## Al diffusion along the coincidence interface of Ru(0001) with Si-terminated 3C-SiC(111), 4:3 heterointerface supercell, azimuthal angle 30°, misfit strain of 1.4% and 1.4% accommodated in SiC
r²SCAN results
remark: this method missed its lab check; an idealized interface; metastable, as the host can rebuild around the defect
Al interstitial(cy) migration barrier along [2$\bar{1}$$\bar{1}$0]: 0.93 eV
Al interstitial(cy) migration barrier along [01$\bar{1}$0]: 0.93 eV